Computed values

CmMnPO (P4/nmm) by r2SCAN shifted to the HSE06 gap => calculated excess of the optical onset over the energy gap 0.20 eV, direct absorption edge (α = 10 μm⁻¹) 2.28 eV, direct contribution to the absorption coefficient at 589 nm 8.1 per μm, limiting efficiency of a 0.5-micrometre-thick solar cell based on the direct absorption spectrum 24.4 %